Calculated properties

LDA predicts that TiB (Pnma) (+2.25% shear strain between [100] and [001]) has a density of states within about 0.2 eV of the Fermi level of 0.514 states/eV per atom. PBEsol gives a sheet of Mo2SeTe3 (-0.5% uniaxial strain in its plane, at right angles to a shortest lattice vector) (remark: doubtful) an electron affinity of 3.63 eV. PBE predicts that YSc2In2N5 (yttrium scandium indium nitride) (R-3m) (-1% biaxial strain in the (0001) plane) has an energy relative to the unstrained cell of 3.309 meV/atom and a mean in-plane stress, positive in tension of -4.142 GPa. PBEsol gives RbKNb2O6 (rubidium potassium niobium oxide) (Amm2) a volume of 13.1 Å³ per atom. PBE+D3(BJ) gives a nanosheet of Sb2OTe2 an ionization potential of 4.64 eV. PBEsol gives W3AlC2 (tungsten aluminum carbide) (P6_3/mmc) (+2.25% biaxial strain in the (0001) plane) a volume of 12.6 Å³ per atom. PBEsol gives ZnHgSTe (Pmm2) a volume of 26.4 Å³ per atom. PBE predicts that KBiHf2O6 (potassium bismuth hafnium oxide) (Pmm2) has a density of 8.098 g/cm³, a mean distance to the nearest neighbour of 2.155 Å, a lattice constant a of 4.119 Å, a lattice constant b of 8.343 Å, a lattice constant c of 4.183 Å and a mean distance from the Bi site to its 4 nearest neighbours of 2.337 Å. PBEsol predicts that K2TaNbO6 (Pm) (-2.25% biaxial strain in the (001) plane) has a strain normal to the (001) plane of 2.837 %. PET-OMat-S (machine-learned potential) gives Ti3NiSi8 (titanium nickel silicide) (Pm-3m) a longitudinal speed of sound in a polycrystal of 6.289 km/s, a transverse speed of sound in a polycrystal of 2.845 km/s and an elastic Debye temperature of 375.6 K. HSE03 gives ScGaAl2N4 (scandium gallium aluminum nitride) (P3m1) a calculated smallest direct gap of 3.988 eV. r2SCAN+rVV10 predicts that Fe2Ta4S5Se5 (Cm) (spins ferromagnetic) (remark: doubtful: it includes the strain energy of another functional's geometry) has a formation energy of -0.90 eV per atom.